Simulation summary

r2SCAN run on AlIn2AsSb2 (P3m1), Se-for-Sb substitution (next to 1 Al and 3 In), 1/8 substitution finished: cell parameter a = 4.417 Å, c-axis length = 10.92 Å, average distance from the dopant site to its 4 nearest neighbors = 2.714 Å, ΔV/V (per-atom volumes) = -0.606 %
r2SCAN run on (11-20) Si3C surface (P3m1), thickness t = 6.7 Å finished: mean NN distance = 1.966 Å, z_max − z_min of the slab's atomic positions = 6.425 Å, closest atom–atom distance = 1.812 Å
r2SCAN run on TiWO4 (Cmmm) finished: near-Fermi-level density of states (DOS, window half-width ≈ 0.2 eV) = 0.590 states/eV per atom
SCAN run on SnBi2Se2S (Imm2) finished: near-Fermi-level density of states (DOS, window half-width ≈ 0.4 eV) = 0.454 states/eV per atom